Computed values

compound, symmetry, lab value, theory, result
delafossite AgLuO2, -, -, HSE06, calculated band gap 3.50 eV
orthorhombic Gd2Ni2Al, #71, -, r2SCAN, density 8.05 g/cm³; energy above competing phases -12 meV/atom; cohesive energy 4.65 eV/atom; states at Fermi level 0.71 per eV per atom
γ-CuI, #216, "formation enthalpy = -67.8 kJ/mol (marshite, 298 K)", r2SCAN, energy of formation -0.19 eV per atom
Ag3NbTe4, P-43m, -, HSE06, calculated band gap 1.64 eV